First-principles data

HSE06 hybrid DFT gives RuNiGe2Si2 [R-3m] (remark: doubtful: it includes the strain energy of another functional's geometry) a ΔEf of -0.20 eV/atom.
MACE-MPA-0 (machine-learned potential) gives Mo5Fe3 [Cmmm] a ΔEf of 0.17 eV/atom.
r2SCAN meta-GGA predicts that Mg₂CdZnS₄ [#156] (P3m1 ordered phase, 30% dissimilar pairs) has a ΔEf of -1.25 eV/atom.
PET-OMAD-S (machine-learned potential) predicts that In4B3As7 [R3m] has a ΔEf of 0.23 eV/atom.
HSE06 hybrid DFT predicts that Nb₂V₃Mo [#166] has a ΔEf of -0.15 eV/atom.
GGA-PBEsol gives W₃FeS₄ [#2] a ΔEf of -0.45 eV/atom.
RPA@r²SCAN gives YRh₂GeP [#107] a ΔEf of -1.02 eV/atom.
GGA-PBEsol predicts that ZrNiGa [P-62m] has a ΔEf of -0.70 eV/atom.
r2SCAN meta-GGA gives AgIn₂BiSe₂ [#119] a ΔEf of -0.32 eV/atom.
r²SCAN+rVV10 predicts that H₈Zn₃P₂O₁₂ [#14] has a ΔEf of -1.65 eV/atom. In experiments on H8Zn3P2O12 (hopeite, Pnma), the formation enthalpy is -4093.5 kJ/mol (298 K).
AM05 gives Pb₄S₂SeTe [#160] (remark: doubtful: it includes the strain energy of another functional's geometry) a ΔEf of -0.55 eV/atom.
SevenNet-l3i5 (machine-learned potential) gives Pt₄NiCu₅ [#12] a ΔEf of -0.14 eV/atom.
PET-MAD-S 1.6 (machine-learned potential) gives Rh₄Zn₃As [#139] a ΔEf of -0.48 eV/atom.
HSE06 hybrid DFT gives KTiTe2 [R3m] a ΔEf of -1.07 eV/atom.
r2SCAN meta-GGA predicts that Pb₄GeTe₅ [#166] has a ΔEf of -0.39 eV/atom.
r²SCAN+D3(BJ) gives C₁₆H₄Cl₄As₄ [#2] a ΔEf of 0.21 eV/atom.
r2SCAN meta-GGA predicts that PtNi3Se6 [R3] has a ΔEf of -0.30 eV/atom.
DFT-LDA predicts that Pb2CdHgSe4 [P3m1] (remark: doubtful: it includes the strain energy of another functional's geometry) has a ΔEf of -0.28 eV/atom.
GGA-PBEsol predicts that NbHf₂O₆ [#136] has a ΔEf of -3.23 eV/atom.
BEEF-vdW predicts that Y₃Si₇ [#65] (remark: doubtful: it includes the strain energy of another functional's geometry) has a ΔEf of -0.35 eV/atom.
GGA-PBEsol predicts that ordered In₀.₅Ga₀.₅F₃ [#148] has a ΔEf of -2.57 eV/atom.
HSE06 hybrid DFT gives Nb₂CrMo [#123] (remark: doubtful: it includes the strain energy of another functional's geometry) a ΔEf of 0.24 eV/atom.
SevenNet-l3i5 (machine-learned potential) gives BaCa₃Ge₄O₁₂ [#6] a ΔEf of -2.16 eV/atom.
r2SCAN meta-GGA predicts that Cu2BiScSe4 [I-42m] has a ΔEf of -0.67 eV/atom.